DFT results

Formula, Symmetry, Method, "Electrons per atom (filled shells, U 6d)", "Band centre from the Fermi level (filled shells, U 6d) [eV]", "Electrons per atom (filled shells, U 5f)", "Band centre from the Fermi level (filled shells, U 5f) [eV]", "Electrons per atom (filled shells, N 2p)", "Band centre from the Fermi level (filled shells, N 2p) [eV]"
U2N3, Ia-3, DFT-r2SCAN, 1.7, -4.06, 2.7, -1.57, 3.7, -3.57